First-principles data

InAlP2 (indium aluminum phosphide) (P-4m2), W_Al defect by r²SCAN -> d_min(W–P), q = +1 2.37 Å, magnitude of the W displacement from its lattice site for defect charge +1 0.01 Å, d_min(W–P), q = -1 2.34 Å, magnitude of the W displacement from its lattice site for defect charge -1 0.00 Å